First-principles data

Within r2SCAN+D3(BJ), the Se_Br defect (4-fold site) in ordered Cs0.4Li0.6Br (C2/m) (substituted fraction x = 1/15) (remark: doubtful: it includes the strain energy of another functional's geometry) is found to have a substitution energy of 2.90 eV.

The Ga_Si defect (9-fold site) in h-ScRuSi (substituted fraction x = 1/9) was studied in r²SCAN, where its substitution energy equals 0.55 eV.

The Hf_Y defect (site 1 of 2) in hexagonal YGaO3 (P6_3cm) (substituted fraction x = 1/6) was studied in AM05 (remark: doubtful: it includes the strain energy of another functional's geometry), where its substitution energy equals 1.01 eV.

The Sn_Al defect (site 3 of 3) in ordered Sc0.5Al0.5N (C2/m) (substituted fraction x = 1/8) was studied in HSE06 (remark: doubtful: it includes the strain energy of another functional's geometry), where its substitution energy equals 4.66 eV.

Within r²SCAN, the Zn_Al defect in Pt5AlSi (P4/mmm) (substituted fraction x = 1/4) (remark: doubtful) is found to have a substitution energy of 1.59 eV.

Within r²SCAN, I substituting for Te (site 2 of 6) in CsSiTe3 (Cc) (1 in 24) is found to have a substitution energy of 0.20 eV.

Within HSE06, the Ge_Sb defect in ScPd6Sb (P4/mmm) (substituted fraction x = 1/4) is found to have a substitution energy of 0.31 eV.

Within GGA-PBEsol, the Po_Te defect (next to 4 Ag and 2 Sb) in Ag3SbTe4 (C2/m) (substituted fraction x = 1/12) is found to have a substitution energy of 0.21 eV.

Within GGA-PBEsol, the In_Sb defect in AuSb (Pnma) (substituted fraction x = 1/16) is found to have a substitution energy of -0.30 eV.

Within HSE06, the Cu_Cd defect (site 2 of 2) in Mg3Cd2HgS6 (Cm) (substituted fraction x = 1/6) (remark: doubtful: it includes the strain energy of another functional's geometry) is found to have a substitution energy of 1.78 eV.

The P_O defect in CaNi3O4 (Pm-3n) (substituted fraction x = 1/16) was studied in GGA-PBEsol (remark: doubtful), where its substitution energy equals 4.08 eV.

Within SevenNet-0 (machine-learned potential), the Mg_Sn defect in chalcopyrite zinc tin diphosphide (substituted fraction x = 1/10) is found to have a substitution energy of 0.24 eV.

The Y_Mg defect in ilmenite-type magnesium metasilicate (substituted fraction x = 1/8) was studied in GGA-PBEsol, where its substitution energy equals 2.94 eV.

Bi substituting for In (site 1 of 2) in In3Te4 (R-3m) (1 in 12) was studied in PET-OMAD-S (machine-learned potential) (remark: doubtful: it includes the strain energy of another functional's geometry), where its substitution energy equals 0.26 eV.

Ge substituting for Sb (site 3 of 4) in Na3InSb2 (P21/c) (1 in 16) was studied in HSE06 (remark: doubtful), where its substitution energy equals 1.55 eV.

The Si_Al defect in La2FeAlO6 (C2/m) (substituted fraction x = 1/4) was studied in r²SCAN (remark: not the ground state), where its substitution energy equals 1.16 eV.

Pb substituting for Mg in MgLaCuGa2 (I-4m2) (1 in 5) was studied in r²SCAN, where its substitution energy equals 0.06 eV.

Within PET-OMAD-S (machine-learned potential), the Au_Ti defect (7-fold site) in Ti3B4 (C2/m) (substituted fraction x = 1/15) is found to have a substitution energy of 2.72 eV.

Within r2SCAN+D4, In substituting for Cd (site 1 of 3) in Cd3Hg5Se8 (Pm) (1 in 6) is found to have a substitution energy of 0.41 eV.

Within optB88-vdW, the B_Si defect in reidite (zirconium(IV) silicate) (I4_1/a) (substituted fraction x = 1/10) (remark: doubtful: it includes the strain energy of another functional's geometry) is found to have a substitution energy of 3.68 eV.

Within r²SCAN, the P_Se defect (site 1 of 3) in Pb4Sn3S4Se3 (Cm) (substituted fraction x = 1/9) (remark: doubtful: it includes the strain energy of another functional's geometry) is found to have a substitution energy of 1.50 eV.

Within r2SCAN+rVV10, Cl substituting for S (site 2 of 2) in Cd4S3Se (C2/m) (1 in 12) is found to have a substitution energy of -0.62 eV.

Cd substituting for Au in Y3Ru2Au (P4/mmm) (1 in 4) was studied in GGA-PBEsol, where its substitution energy equals 1.03 eV.

Within GGA-PBEsol, the Te_As defect in AlB3P3As (Pm) (substituted fraction x = 1/8) is found to have a substitution energy of 2.04 eV.

The In_Si defect in SiBiSe3 (R-3) (substituted fraction x = 1/6) was studied in MACE-MPA-0+D3(BJ) (machine-learned potential), where its substitution energy equals 0.77 eV.

Within N12, the Cu_Nb defect in niobium(II) oxide (Pm-3m) (substituted fraction x = 1/12) is found to have a substitution energy of 2.43 eV.

The Ge_Bi defect in YSc2CBi (P2/m) (substituted fraction x = 1/6) was studied in r²SCAN, where its substitution energy equals -0.34 eV.

Within r2SCAN+rVV10, Sc substituting for Sn in CdGa2SnAs4 (I-42m) (1 in 5) (remark: doubtful: it includes the strain energy of another functional's geometry) is found to have a substitution energy of -1.01 eV.

Within r²SCAN, the Sn_P defect in CaAuP (P6_3/mmc) (substituted fraction x = 1/8) (remark: doubtful) is found to have a substitution energy of 1.19 eV.

The Ta_Nb defect in TiNbGaC (P-6m2) (substituted fraction x = 1/8) was studied in PET-OMat-S (machine-learned potential), where its substitution energy equals -0.06 eV.

Within r²SCAN, the Bi_Sb defect in La2CuSbS5 (Ima2) (substituted fraction x = 1/4) is found to have a substitution energy of -0.04 eV.

The Bi_Ti defect in Ti3Cu3O (Fd-3m) (substituted fraction x = 1/12) was studied in GGA-PBEsol, where its substitution energy equals 2.23 eV.